Calculated properties

an O dangling bond (backed by one Si) near the interface of SiO2 on Si0.5Ge0.5(001) strained to Si, 5.3 Å into the amorphous SiO2 from interface 1, total charge 0, reaction: O-H + H′2 → O-H′ + HH′; HSE06 + transition-state theory with a kT/h prefactor (remark: one path at one site in one model; the reactants have a lower arrangement; this method missed its lab check); lg(k_f/s⁻¹), ZPE-corrected, at 125 °C -21.8; lg(k_f/s⁻¹), ZPE-corrected, at 400 °C -7.4
silicon dangling bond with two O back-bonds and one Si back-bond near the SiO2/Si(001) interface (model no. 2), 0.9 Å into the amorphous SiO2 from interface 1, total charge 0, reaction: Si-Cl + H2O → Si-OH + HCl; RPBE + transition-state theory with a kT/h prefactor (remark: one path at one site in one model; not checked against measurements); lg(k_f/s⁻¹), ZPE-corrected, at 125 °C -6.3; lg(k_f/s⁻¹), ZPE-corrected, at 400 °C 1.8; log10(k_rev/s⁻¹) with zero-point energy correction at 125 °C -9.3; log10(k_rev/s⁻¹) with zero-point energy correction at 400 °C 0.0
regular Hf-O bond near the interface of an orthorhombic Hf0.5Zr0.5O2(100) film on amorphous Al2O3, 0.0 Å into the amorphous Al2O3 from interface 1, total charge 0, reaction: among the atoms of Hf-O + H2, a step that breaks Hf-O and H-H and forms Zr-H, Al-H and O-H; HISS + transition-state theory with a kT/h prefactor (remark: one path at one site in one model; a more direct path may be much lower; more than one step, with one saddle converged; not checked against measurements); lg(k_f/s⁻¹), ZPE-corrected, at 125 °C -12.9; lg(k_f/s⁻¹), ZPE-corrected, at 400 °C -2.1; log10(k_rev/s⁻¹) with zero-point energy correction at 125 °C -4.1; log10(k_rev/s⁻¹) with zero-point energy correction at 400 °C 3.1
a regular Si-O bond near the interface of HfO2/SiO2 on Si(110), 1.0 Å into the amorphous SiO2 from interface 1, the upper (110) face of Si against SiO2, total charge 0, reaction: among the atoms of Si-O + H2O, a step that breaks O-H and forms O-H, O-Hf and Si-O; HISS + transition-state theory with a kT/h prefactor (remark: one path at one site in one model; a more direct path may be much lower; an end point may not be fully relaxed; may include a change elsewhere in the stack; not checked against measurements); lg(k_f/s⁻¹), ZPE-corrected, at 125 °C 4.9; lg(k_f/s⁻¹), ZPE-corrected, at 400 °C 8.4; log10(k_rev/s⁻¹) with zero-point energy correction at 125 °C 9.4; log10(k_rev/s⁻¹) with zero-point energy correction at 400 °C 11.1
•Si≡Si3 defect near the HfO2/Si(001) interface, 0.7 Å into the Si from interface 2, the lower (001) face of Si against HfO2, total charge 0, reaction: Si-H + H′2 → Si-H′ + HH′; r²SCAN+rVV10 + transition-state theory with a kT/h prefactor (remark: one path at one site in one model; the same calculation in HSE06 missed its lab check); lg(k_f/s⁻¹), ZPE-corrected, at 125 °C -9.7; lg(k_f/s⁻¹), ZPE-corrected, at 400 °C -0.2; log10(k_rev/s⁻¹) with zero-point energy correction at 125 °C -4.2; log10(k_rev/s⁻¹) with zero-point energy correction at 400 °C 3.0